First-principles data

With r2SCAN ΔSCF on r2SCAN+rVV10 geometries, we obtain for a Cl atom (bonded to B, and to Ru of the surface; one of 2 alike) of intact adsorbed BCl3 on clean RuAl(110) (adsorbed at an areal density of 1.00/nm²) (remark: not checked against measurements; at best metastable, as a reacted form is lower) a ΔBE(Cl 2p3/2) vs. Cl bonded to B in BCl₃(g) (adsorbate-free surface work function Φ added) of -1.37 eV, a Cl 2p3/2 XPS shift due to initial-state effects, relative to B-bound Cl in BCl₃ vapor, after adding the work function of the surface without adsorbate of 1.44 eV and a final-state term of ΔBE(Cl 2p3/2) vs. Cl bonded to B in gas-phase BCl₃, after adding the work function Φ of the adsorbate-free surface of -2.81 eV. With r2SCAN ΔSCF on r2SCAN+rVV10 geometries, we obtain for a Cl atom (bonded to Mo; one of 2 alike) of intact adsorbed MoO2Cl2 on Si(100)(2×1) with 0.5 ML NH₂ and 0.5 ML H paired on each dimer, with NH₂ confined to one side of the row (adsorbed at an areal density of 0.85/nm²) (remark: not checked against measurements; at best metastable, as a reacted form is lower) a ΔEB(Cl 2p3/2) relative to Mo-bonded Cl in MoO₂Cl₂ gas of -4.01 eV, an initial-state contribution to the chlorine 2p3/2 chemical shift from chlorine bonded to molybdenum in MoO₂Cl₂ vapour of -2.47 eV and a screening term in ΔEB(Cl 2p3/2) relative to Mo-bound Cl in MoO₂Cl₂(g) of -1.54 eV. With PBEsol ΔSCF on r2SCAN+rVV10 geometries, we obtain for a Cl atom (bonded to Hf, and to Ru of the surface; one of 2 alike) of intact adsorbed HfCl4 on (2×2)-O_hcp/Ru(0001) at θ_O = 0.25 (adsorbed at an areal density of 0.99/nm²) (remark: not checked against measurements) a ΔBE(Cl 2p3/2) vs. Cl bonded to Hf in HfCl₄(g) (adsorbate-free surface work function Φ added) of -2.19 eV. Calculations on a Cl atom (bonded to Mo; one of 2 alike) of intact adsorbed MoOCl4 on bare, unpassivated (0001) surface of the α polymorph of Al₂O₃ (adsorbed at an areal density of 0.73/nm²) with HSE06 ΔSCF on r2SCAN+rVV10 geometries (remark: not checked against measurements; partly dissociated, with a bond stretched by over 18%; a bond of the surface opens; less sure, as electrons probably drifted into a level that the hole pulls down; a charge-transfer final state, so the main line may lie higher) yield a ΔEB(Cl 2p3/2) relative to Mo-bonded Cl in MoOCl₄ gas of -1.45 eV. Calculations on a Cl atom (in Cl2Ti; bonded to Ti) of reacted TiCl4 (split into Cl2Ti (on Mo and O) and 2 × Cl (on Mo)) on O-covered Mo(110) (0.50 ML, threefold sites, 2×1) (adsorbed at an areal density of 0.89/nm²) with RPBE ΔSCF on r2SCAN+rVV10 geometries (remark: not checked against measurements; other products may be lower) yield a ΔBE(Cl 2p3/2) vs. Cl bonded to Ti in TiCl₄(g) (adsorbate-free surface work function Φ added) of -2.61 eV. With PBEsol ΔSCF on r2SCAN+rVV10 geometries, we obtain for a Cl atom (bonded to Zr; accepting an H bond from O; one of 4 alike) of intact adsorbed ZrCl4 on (101) face of alpha-cristobalite SiO₂ carrying 4.9 hydroxyls per square nanometre as single silanols (adsorbed at an areal density of 0.61/nm²) (remark: not checked against measurements) a ΔEB(Cl 2p3/2) relative to Zr-bonded Cl in ZrCl₄ gas of -1.94 eV. Calculations on a Cl atom (in CH3Cl2Si; bonded to Si, and to Ir of the surface) of reacted SiMeCl3 (split into CH3Cl2Si (on Ir) and Cl (on Ir)) on bare Ir(111) (coverage 0.98 per nm²) with RPBE ΔSCF on r2SCAN+rVV10 geometries (remark: not checked against measurements; other products may be lower) yield a core-level Cl 2p3/2 binding-energy shift (relative to Cl bonded to Si in gaseous SiMeCl3, after adding the adsorbate-free surface's work function) of -1.99 eV. Calculations on a Cl atom (in CCl2; bonded to C, and to Cu of the surface; one of 2 alike) of reacted CCl4 (split into CCl2 (on Cu) and 2 × Cl (on Cu)) on bare Cu(111) (coverage 1.14 per nm²) with r2SCAN ΔSCF on r2SCAN+rVV10 geometries (remark: not checked against measurements; other products may be lower) yield a ΔBE(Cl 2p3/2) vs. Cl bonded to C in CCl₄(g) (adsorbate-free surface work function Φ added) of -2.36 eV, a Cl 2p3/2 XPS shift due to initial-state effects, relative to C-bound Cl in CCl₄ vapor, after adding the work function of the surface without adsorbate of 1.00 eV and a final-state term of ΔBE(Cl 2p3/2) vs. Cl bonded to C in gas-phase CCl₄, after adding the work function Φ of the adsorbate-free surface of -3.36 eV. Calculations on a Cl atom (bonded to Zr) of intact adsorbed ZrCl4 on a-HfO₂ with OH coverage of 6.7 nm⁻² (adsorbed at an areal density of 0.84/nm²) with r2SCAN ΔSCF on r2SCAN+rVV10 geometries (remark: not checked against measurements; one small patch, and a learned potential made the glass; a bond of the surface opens) yield a ΔEB(Cl 2p3/2) relative to Zr-bonded Cl in ZrCl₄ gas of -3.06 eV, an initial-state contribution to the chlorine 2p3/2 chemical shift from chlorine bonded to zirconium in ZrCl₄ vapour of -2.05 eV and a screening term in ΔEB(Cl 2p3/2) relative to Zr-bound Cl in ZrCl₄(g) of -1.01 eV. With r2SCAN ΔSCF on r2SCAN+rVV10 geometries, we obtain for a Cl atom (bonded to Mo, and to 2 Ni of the surface) of intact adsorbed MoCl5 on clean NiSi(010) (Pnma setting, b the shortest axis) (adsorbed at an areal density of 0.89/nm²) (remark: not checked against measurements; the thin slab distorts; the surface is metastable, as it has a lower form; partly dissociated, with a bond stretched by over 18%; at best metastable, as a reacted form is lower) a ΔBE(Cl 2p3/2) vs. Cl bonded to H in HCl(g) (adsorbate-free surface work function Φ added) of -4.51 eV, a Cl 2p3/2 XPS shift due to initial-state effects, relative to H-bound Cl in HCl vapor, after adding the work function of the surface without adsorbate of -0.09 eV and a final-state term of ΔBE(Cl 2p3/2) vs. Cl bonded to H in gas-phase HCl, after adding the work function Φ of the adsorbate-free surface of -4.42 eV. Calculations on a Cl atom (bonded to Al and 2 Ni of the surface) of reacted MoOCl4 (split into Cl3MoO (on Al and Ni) and Cl (on Al and Ni)) on clean NiAl(110) (adsorbed at an areal density of 1.08/nm²) with RPBE ΔSCF on r2SCAN+rVV10 geometries (remark: not checked against measurements; other products may be lower) yield a ΔBE(Cl 2p3/2) vs. Cl bonded to Mo in MoOCl₄(g) (adsorbate-free surface work function Φ added) of -2.12 eV. With HSE06 ΔSCF on r2SCAN+rVV10 geometries, we obtain for a Cl atom (bonded to Mo, and to Zn of the surface; Cl-Mo 2.48 Å, Cl-surface Zn 2.42 Å) of intact adsorbed MoO2Cl2 on hydroxyl-terminated wurtzite ZnO(0001) with bridging OH at a surface density of 5.6 nm⁻² (adsorbed at an areal density of 0.92/nm²) (remark: not checked against measurements; the slab has an unscreened polarization field; partly dissociated, with a bond stretched by over 18%; a bond of the surface opens) a ΔEB(Cl 2p3/2) relative to Mo-bonded Cl in MoO₂Cl₂ gas of -4.09 eV.